a-InGaZnO4 (cooling rate 270 K/ps), O atom (neighbours Ga at 1.83 Å (which has 4 O), Ga at 1.87 Å (4 O), In at 2.16 Å (5 O); 2.41 Å from the defect) at an O vacancy (charge +2; the missing O was bonded to 3 In and 1 Ga; nearest metals In at 2.2 Å, In at 2.3 Å, Ga at 2.3 Å, In at 2.7 Å and In at 3.4 Å) | HSE06 on r²SCAN geometries (remark: such values missed their lab check; a learned potential made the glass; the structure isn't a minimum in HSE06) | NQCC C_Q for ¹⁷O 5.98 MHz | asymmetry parameter of the nuclear quadrupole interaction 0.13